First-principles data

Task: estimate the a learned potential, on slabs that it relaxed and DFT didn't result for tetragonal SrAg8Ga4 (space group I4/mmm).
Answer: average surface energy of the equilibrium crystal shape from slabs relaxed with a machine-learned potential rather than DFT 1.11 J/m^2, Wulff area fraction of the main facet family from slabs relaxed with a machine-learning potential but not with DFT 19 %, flatness of the equilibrium crystal shape from slabs relaxed with a machine-learning potential rather than DFT 1.113, equilibrium crystal shape (ECS) elongation from MLFF-relaxed slabs without DFT relaxation 1 and sphericity Ψ of the Wulff construction from slabs optimized with a machine-learned interatomic potential and not with DFT 0.98

Task: estimate the a learned potential, on slabs that it relaxed and DFT didn't result for tetragonal Y4TiN4 (space group I4/m) (face: (0 0 1)).
Answer: average surface energy of the equilibrium crystal shape from slabs relaxed with a machine-learned potential rather than DFT 1.41 J/m^2, Wulff area fraction of the main facet family from slabs relaxed with a machine-learning potential but not with DFT 55 %, flatness of the equilibrium crystal shape from slabs relaxed with a machine-learning potential rather than DFT 1.02, equilibrium crystal shape (ECS) elongation from MLFF-relaxed slabs without DFT relaxation 1, sphericity Ψ of the Wulff construction from slabs optimized with a machine-learned interatomic potential and not with DFT 0.88 and {001} contribution to the surface area of the equilibrium crystal shape (ECS), from slabs optimized with an ML potential rather than DFT 19.8 %